DFT results

Calculations on a dangling bond on a Ga atom bonded to three N, with F added, near the interface of Si$_3$N$_4$ on the polar orientations of GaN (at a depth of 0.6 Å in GaN, measured from interface 1 between its Ga face (0001) and Si$_3$N$_4$) with HSE06 (remark: one site in one model; shallow levels aren't counted; a lower structure may be missing; the passivant also bonds to other atoms; the carrier is trapped on other atoms nearby) yield a q(E$_F$ = E$_{VBM}$), GaN of 2 e and a stable charge state at the CBM of GaN of 0.00 e. Calculations on interstitial H in ZrSiO4 (space group I41/amd) (charge -1, C2h symmetry, atom: the defect's H, with 2 Si as neighbours) with r2SCAN yield an on-site IFC along the stiffest principal axis (rest of the lattice fixed) of 16.7 eV/Å², an on-site force constant along the intermediate principal axis (all other atoms fixed) of 7.34 eV/Å², a minimum principal value of the onsite force-constant tensor Φ$_{ii}$ (all other atoms clamped) of 3.43 eV/Å² and a harmonic zero-point energy difference (H minus D) of 80 meV. Calculations on a slab model of the orthorhombic Pca21 Hf$_{0.5}$Zr$_{0.5}$O$_2$ (010) surface (free-standing, 6 cation layers) (polar axis c, Hf and Zr in alternate planes, 2×1 cell, bare, doped with 1 Si for Hf per 53 Å² cell, dopants in the outermost cation layer) with LDA on r2SCAN+rVV10 geometries (remark: the same calculation in r2SCAN+rVV10 missed its lab check) yield a dopant segregation energy referenced to the film's central layers (negative when segregation is favoured) of -0.940 eV per Si. With r2SCAN, we obtain for Os (space group P63/mmc) (in tension along [10-10], other stresses relaxed) a length of the most stretched Os–Os bond at 0% tensile strain of 2.738 angstrom, a length of the most stretched Os–Os bond at 1% tensile strain of 2.757 angstrom, a length of the most stretched Os–Os bond at 2.5% tensile strain of 2.786 angstrom, a length of the most stretched Os–Os bond at 5% tensile strain of 2.835 angstrom, a length of the most stretched Os–Os bond at 7.5% tensile strain of 2.885 angstrom and a length of the most stretched Os–Os bond at 10% tensile strain of 2.937 angstrom. With r2SCAN on HSE06 geometries, we obtain for Al on In's site next to Zn on In's site in bixbyite In2O3 (space group Ia-3) (charge 0, spin 1/2, on the In site with 6 O at a mean 2.18 Å and the In site with 6 O at a mean 2.19 Å, about C1 symmetry, nucleus: In with 6 O at 2.13 to 2.35 Å, 2.35 Å from the atom with the most spin) (remark: a lower, rearranged state exists) an indium-115 quadrupole coupling constant eQV_zz/h of 175 MHz and a Voronoi spin population of the atom of -0.005 electrons. With HSE06 ΔSCF on r2SCAN geometries, we obtain for an In atom (with a share of the trapped electrons; neighbours O at 2.09, 2.11 and 2.15 Å; nearest metal In at 2.78 Å; 4.36 Å from the defect) at interstitial H (charge -1; as a hydroxyl; nearest metals Zn at 2.2 Å, In at 2.3 Å, In at 2.6 Å, In at 2.8 Å and In at 3.4 Å) in amorphous InZnO_x (In/Zn = 5/1) (remark: not checked against measurements; a learned potential made the glass; it may ionize in a larger cell; metals trap two of the electrons, and in HSE06 such forms are almost never as stable as charge +1; without the cell's charged background, about 0.2 eV higher per unit of positive charge) a core-electron binding energy shift ΔCEBE of In 3d from the In mean in the defect-free film of -0.58 eV. With LAK on r2SCAN geometries, we obtain for the 78 O atoms in amorphous In-Zn oxide (In:Zn = 1:5) (defect-free, quenched sample 6) (remark: such values missed their lab check; a learned potential made the glass) a mean absolute ¹⁷O quadrupolar coupling constant C_Q over all sites of 2.42 MHz, a mean absolute ¹⁷O quadrupolar coupling constant C_Q over the 8 sites coordinated by 3 metal atoms of 3.28 MHz and a mean absolute ¹⁷O quadrupolar coupling constant C_Q over the 69 sites coordinated by 4 metal atoms of 2.34 MHz. Calculations on a Cl atom occupying an O lattice site ($\mathrm{Cl_{O}}$) in alpha-Al$_2$O$_3$ (M$_{tot}$ = 1 μ_B at q = 0, M$_{tot}$ = 0 μ_B at q = -1) with DD-r2SCAN (remark: one charge is never the lowest (negative U); such barriers missed their lab check, and real ones can be far lower) yield a classical electron capture barrier at charge 0 from the configuration coordinate diagram of 0.01 eV and an E$_b$ (Marcus), electron capture, q = 0 of 0.01 eV. Calculations on Os in solid solution in WC (space group P$\bar{6}$m2, #187) (element-rich limits at μ$_i$ = μ$_i$(pure element) or where a vacancy formation energy reaches zero, other compounds neglected) with PBEsol on r2SCAN geometries (remark: the same calculation in r2SCAN missed its lab check; this route is in doubt) yield an equilibrium activation energy Q for diffusion via C vacancies in the W-rich limit, measured from its lowest-energy site of 11.64 eV and an equilibrium E$_a$ for C-vacancy-assisted diffusion from the ground-state site, C-rich of 13.11 eV. With HSE06 on r2SCAN+rVV10 geometries, we obtain for polar orthorhombic (Pca21) ZrO$_2$ with Ca on 3.12% of the cation sites and W on 3.12% of the cation sites (zero external stress, one special quasi-random Zr$_{30}$CaWO$_{64}$ cell, domain-wall-free switching with interchange of the spacer and polar layers) (remark: not checked against measurements) a barrier height for polarization switching of 30.8 meV per formula unit. Calculations on the reaction Y-O-H* + ZrCl4 → Y-O-ZrCl3* + HCl (next cycle's ligand exchange; following O-H* + YCp3 → O-Y(C5H5)2* + CpH and then O-Y(C5H5)2* + H2O → O-Y(C5H5)(OH)* + CpH and then O-Y(C5H5)(OH)* + H2O → O-Y(OH)2* + CpH; the grafted Y is bonded to three O and one OH of the surface) on (101) face of α-cristobalite (SiO$_2$) bearing 4.9 single silanols (≡Si–OH) per square nanometre (simulation cell of area 1.63 nm²) with HSE06-D3(BJ)//r2SCAN+rVV10 (remark: not checked against measurements; a surface group had already gained or lost an atom, unlike in the equation; includes a rearrangement of the surface; the starting fragment isn't quite the equation's) yield an adsorption energy E$_{ads}$ of the reactant (negative = exothermic) of -2.61 eV. With r2SCAN-D4//ωB97X-D3(BJ), we obtain for the homogeneous gas-phase protolytic reaction between Ti(CH$_3$)Cl$_3$ and HCOOH producing Ti(HCOO)Cl$_3$ and CH$_4$ (remark: the same calculation in ωB97M-V missed its lab check on activation energies) an activation enthalpy ΔH‡ at 298 K for the singlet pathway from isolated reactants of 1.3 kJ/mol.